orthorhombic AlInGe2O7 (Imma, no. 74) by DFT (LDA) (remark: doubtful: it includes the strain energy of another functional's geometry) => enthalpy of mixing ΔH_mix from the Fd-3m end members In2Ge2O7 and Al2Ge2O7 -3.623 meV per atom